near-surface O out-diffusion in Ir(111), 1.7 O atoms/nm², from the most stable subsurface site within 2.15 Å of the surface to the most stable surface site by rev-vdW-DF2 + harmonic transition-state theory -> log₁₀ rate constant (s⁻¹) at 200 °C 12.2, log₁₀ rate constant (s⁻¹) at 300 °C 12.4, log₁₀ rate constant (s⁻¹) at 400 °C 12.5
the aqueous cleavage of the Ge-Si bond of Ge(SiH3)3-SiH3 (a cluster model of SiGe) by HF, 3 further explicit waters, etchant at 1 mol/L, direct path with no adduct by ωB97M-V/SMD//B3LYP-D4 (remark: this method missed its lab check; the change with temperature is unreliable; ωB97M-V's barriers for Ge and SiGe are far above those from measured etch rates) -> Δ‡G at 80 °C (greatest increase from the reactants or any preceding local minimum) 212.1 kJ/mol, log10 of the Eyring rate constant per bond (s⁻¹) at 80 °C and 1 M etchant -18.5
clean tungsten (110) surface, reaction [C2H5O]* + HfI4 → I* + [C2H5O]HfI3 at a full inhibitor layer of ethanol (bound by EtOH → C2H5O* + ½ H2; 6.7 per nm²), 1.48 nm² supercell, gas pressure 10 Pa by transition-state theory on rev-vdW-DF2//r2SCAN+rVV10 (remark: not checked against measurements; a lower path may exist; from a constrained structure, not a true saddle; the separated products may be too high; with estimated vibrations) -> log10 of the net rate per site in s⁻¹ at 150 °C, for this reaction in the absence of competing ones -6.4, log10 of the net rate per site in s⁻¹ at 250 °C, for this reaction in the absence of competing ones -5.6, log10 of the net rate per site in s⁻¹ at 350 °C, for this reaction in the absence of competing ones -5.0
alpha-alumina (R-3c), silicon–hydrogen complex (Si_Al–Hᵢ), charge -1, spin 1/2, about C3 symmetry, nucleus: H with 1 Si at 1.41 Å and 1 Al at 1.77 Å, part of the defect, 1.41 Å from the atom with the most spin by HSE06 -> ¹H A-tensor principal component of least magnitude 7.95 MHz, intermediate-magnitude principal value of the ¹H hyperfine tensor 7.95 MHz, largest-magnitude eigenvalue of A(¹H) 21.7 MHz
amorphous TiO₂ surface bearing 4.1 OH groups per nm², reaction [C5H7O2]* + Ru(tmm)(CO)3 → [C5H7O2]Ru(tmm)(CO)2* + CO (Ru(tmm)(CO)3 = tricarbonyl(trimethylenemethane)ruthenium) at a full inhibitor layer of acetylacetone (enol) (bound by Hacac + OH* → C5H7O2* + H2O; 2.0 per nm²), less one molecule per cell,, surface cell area 1.46 nm² by r2SCAN+rVV10 (remark: not checked against measurements; an unconfirmed saddle; one patch of a glass that a learned potential made) -> transition-state energy referenced to the reactants at infinite separation 1.30 eV, energy barrier with respect to the adsorbed state 2.09 eV
AlHCl₂(a) → AlHCl(a) + Cl(a) on the Al-terminated (001) face of θ-CuAl₂ by harmonic transition-state theory on RPBE//rev-vdW-DF2 -> base-10 logarithm of the forward reaction rate constant in s⁻¹ at 200 °C 10.8, base-10 logarithm of the forward reaction rate constant in s⁻¹ at 300 °C 11.1, base-10 logarithm of the forward reaction rate constant in s⁻¹ at 400 °C 11.4, log10 of the reverse rate constant in s⁻¹ at 300 °C, per site at unit coverages 10.2, log10 of the reaction probability per gas-surface collision at 300 °C 0.0
gas-phase electron-impact dissociative ionization e + FeO(OH) → FeO⁺ + OH + 2e by ωB97M-V//ωB97X-D3(BJ) (remark: not checked against measurements; a ground state's spin is unsure) -> thermodynamic energy threshold E_thr at 0 K 12.43 eV
rearranged form of bare β-Ga2O3(010), after replacing 10.2 O per nm² by 2 F each, reaction O(surface) + 2 HF(g) → 2 F(surface) + H2O(g), 1.37 nm² cell by RPBE//r2SCAN+rVV10 (remark: not checked against measurements; a rebuilt layer, which a real surface needn't reach) -> mean reaction energy between zero coverage and this coverage -1.09 eV, incremental reaction energy, averaged from 7.3 per nm² up to this coverage -0.69 eV